Computed values

* Ti<sub>3</sub>ZrBi<sub>2</sub>P<sub>2</sub> in No. 164, P3m1 order with 4% unlike pairs: WC (remark: doubtful: it includes the strain energy of another functional's geometry) relative energy vs. the P3m1 ordering with 27% heteroatomic pairs 2.937 meV/atom